DFT results

compound; method; remark; result
amorphous Ge15S50Se35; r2SCAN+rVV10; a learned potential made the glass; "material density 3.087 g/cm3; E 10.1 GPa; average CN 2.30; bond length averaged over all bonds 2.246 angstrom; formation energy per atom (E_form) -0.0582 eV/atom"
a-Ni-Si-B (20 at.% Si and 17 at.% B, balance Ni); r2SCAN; a learned potential made the glass; "material density 7.349 g/cm3; average CN 11.4; bond length averaged over all bonds 2.392 angstrom; formation energy per atom (E_form) -0.296 eV/atom"
non-crystalline S-Te-Sb (42 at.% Te and 8 at.% Sb, balance S); r2SCAN+rVV10; a learned potential made the glass; "material density 4.335 g/cm3; E 17.8 GPa; bond length averaged over all bonds 2.510 angstrom; formation energy per atom (E_form) 0.0752 eV/atom"
amorphous Zn54In26Ge20 oxide; r2SCAN+rVV10; a learned potential made the glass; "material density 5.603 g/cm3; E 87.2 GPa; average coordination number of the cations 4.59; bond length averaged over all bonds 2.001 angstrom; formation energy per atom (E_form) -1.67 eV/atom"
non-crystalline Se-Ge-Ga (19 at.% Ge and 13 at.% Ga, balance Se); a learned potential; -; "mass density ρ_m 4.224 g/cm3; total atom concentration 33.22 atoms/nm³; mean coordination number (MCN) 2.723"
a-Fe-Co-B (34 at.% Co and 13 at.% B, balance Fe); r2SCAN; a learned potential made the glass; "material density 7.846 g/cm3; average CN 12.3; bond length averaged over all bonds 2.488 angstrom; formation energy per atom (E_form) 0.0401 eV/atom"
non-crystalline Ge-Se-Si (39 at.% Se and 11 at.% Si, balance Ge); r2SCAN+rVV10; a learned potential made the glass; "material density 4.507 g/cm3; E 40.6 GPa; average CN 3.21; bond length averaged over all bonds 2.439 angstrom; formation energy per atom (E_form) -0.0753 eV/atom"
non-crystalline zirconium titanium bismuth aluminum oxide (Zr0.49Ti0.31Bi0.15Al0.05O1.9); r2SCAN+rVV10; a learned potential made the glass; "material density 5.487 g/cm3; E 113 GPa; average coordination number of the cations 5.97; bond length averaged over all bonds 2.094 angstrom; formation energy per atom (E_form) -3.22 eV/atom"
non-crystalline S-Ge-Sb (30 at.% Ge and 21 at.% Sb, balance S); r2SCAN+rVV10; a learned potential made the glass; "material density 3.983 g/cm3; E 27.5 GPa; average CN 2.82; bond length averaged over all bonds 2.432 angstrom; formation energy per atom (E_form) -0.155 eV/atom"
a-Fe-B (12 at.% B, balance Fe); r2SCAN; a learned potential made the glass; "material density 7.460 g/cm3; average CN 12.3; bond length averaged over all bonds 2.516 angstrom; formation energy per atom (E_form) 0.0919 eV/atom"
non-crystalline Ge-Te-S (45 at.% Te and 5 at.% S, balance Ge); r2SCAN+rVV10; a learned potential made the glass; "material density 5.341 g/cm3; E 30.7 GPa; average CN 2.96; bond length averaged over all bonds 2.665 angstrom; formation energy per atom (E_form) 0.0486 eV/atom"
non-crystalline silicon magnesium oxide (Si0.7Mg0.3O1.7); a learned potential; -; "mass density ρ_m 2.395 g/cm3; total atom concentration 71.92 atoms/nm³; average coordination number of the cations 4.185"
amorphous Sb6Se60Te34; r2SCAN+rVV10; a learned potential made the glass; "material density 5.052 g/cm3; E 17.1 GPa; average CN 2.17; bond length averaged over all bonds 2.582 angstrom; formation energy per atom (E_form) 0.0668 eV/atom"
a-Co-B-Fe (27 at.% B and 17 at.% Fe, balance Co); r2SCAN; a learned potential made the glass; "material density 7.928 g/cm3; average CN 12.0; bond length averaged over all bonds 2.377 angstrom; formation energy per atom (E_form) -0.0100 eV/atom"
non-crystalline zinc gallium tungsten oxide (Zn0.6Ga0.2W0.2O1.5); r2SCAN+rVV10; a learned potential made the glass; "material density 5.998 g/cm3; E 79.5 GPa; average coordination number of the cations 4.60; bond length averaged over all bonds 1.942 angstrom; formation energy per atom (E_form) -1.87 eV/atom"
amorphous Mg50Si43Ti7 oxide; a learned potential; -; "mass density ρ_m 2.732 g/cm3; total atom concentration 79.74 atoms/nm³; average coordination number of the cations 4.504"